{"formula": "Ru3PdGa4", "sg": "No. 123", "xc": "r²SCAN", "density [g/cm³]": 10.41, "energy above competing phases [meV/atom]": 28, "cohesive energy [eV/atom]": 4.71, "states at Fermi level [per eV per atom]": 0.57}
{"formula": "K2PtAs2", "sg": "No. 63", "xc": "r²SCAN", "net moment [μB/atom]": 0.00}
{"formula": "NaTlS3", "sg": "No. 36", "xc": "HSE06", "calculated band gap [eV]": 1.31}
{"formula": "Mn23B6", "sg": "No. 225", "case": "(110) surface plane", "xc": "r²SCAN", "surface energy [J/m2]": 2.12}
{"formula": "BaAg2SiS4", "sg": "No. 121", "case": "(211) surface plane", "xc": "r²SCAN", "surface energy [J/m2]": 0.50}
{"formula": "LiBa2Fe2N3", "sg": "No. 15", "xc": "r²SCAN", "shear modulus [GPa]": 32, "Young's modulus [GPa]": 82}
{"formula": "Fe5Si3", "sg": "P63/mcm", "xc": "r²SCAN", "lead of the best altermagnetic order over the best other [meV per magnetic atom]": -224.5}
{"formula": "NiPSe3", "sg": "C2/m", "xc": "r2SCAN+rVV10", "volume [Å³/atom]": 21.5}
{"formula": "ZrTiZnN", "sg": "No. 63", "xc": "r2SCAN+DMFT at 600 K with a fixed double counting, paramagnetic", "paramagnet's gap by DMFT [eV]": 0.0, "mass enhancement by DMFT": 1.07}
{"formula": "CaNi2Ge2", "sg": "No. 139", "xc": "PBEsol", "energy of formation [eV/atom]": -0.59}
{"formula": "Sr2Sn", "sg": "No. 62", "xc": "r²SCAN", "net moment [μB/atom]": 0.00}
{"formula": "LiFeAlH6", "sg": "R3", "xc": "r²SCAN", "mass that it can give off as H2 [%]": 6.31}